[r²SCAN molecular dynamics] pristine W(100), one impact of a neutral 15 eV He atom, normally incident, aimed 1.81 Å from one top-layer W atom and 1.89 Å from another, substrate temperature 0 K, depths relative to the highest substrate atom, negative above it (remark: one trajectory, not a mean): PE gain (t = 301.3 fs) = 10.21 eV
[r²SCAN molecular dynamics] chlorine-terminated silicon (100)-(2×1) with singly capped dimer atoms and 5.1 × 10¹⁴ cm⁻² of fluorine in place of chlorine, recoil ejection of F from the surface, 1.18 nm² slab at 0 K, F launched at 6.879 eV along the outward normal from 0.42 Å below the top atom, 1 bond to substrate Si, single run: PE gain (t = 6.75 fs) = 1.65 eV, PE gain (t = 14.92 fs) = 3.37 eV, PE gain (t = 25.41 fs) = 4.60 eV, PE gain (t = 36.51 fs) = 5.34 eV, PE gain (t = 52.93 fs) = 5.82 eV
[r²SCAN molecular dynamics] pristine Mo(110), one impact of a neutral 25 eV Ar atom, θ = 0° from the surface normal, impact parameter b = 0.87 Å (Mo, top layer) and 0.84 Å (Mo, depth 2.1 Å), T_slab = 0 K, depth = 0 at the topmost host atom, negative above (remark: one trajectory, not a mean): PE gain (t = 1.2 fs) = -0.03 eV, PE gain (t = 7.1 fs) = -0.01 eV, PE gain (t = 13 fs) = 0.18 eV, PE gain (t = 19 fs) = 1.19 eV, PE gain (t = 25.3 fs) = 7.80 eV, PE gain (t = 30 fs) = 14.71 eV
[r²SCAN molecular dynamics] amorphous SiO2 with 4.1 Si-CH3 per nm², recoil ejection of Si(CH3)2 from the surface, 15.83 eV of recoil energy imparted along the outward normal to the entire Si(CH₃)₂ moiety, attached via 2 Si–O bonds with its Si lying 2.64 Å beneath the topmost atom, 1.45 nm² simulation cell, 0 K, single run (remark: a learned potential made the glass): PE gain (t = 7.45 fs) = 1.96 eV, PE gain (t = 15.94 fs) = 4.49 eV, PE gain (t = 24.02 fs) = 5.93 eV, PE gain (t = 35.1 fs) = 6.97 eV, PE gain (t = 46.32 fs) = 7.63 eV, PE gain (t = 57.96 fs) = 8.40 eV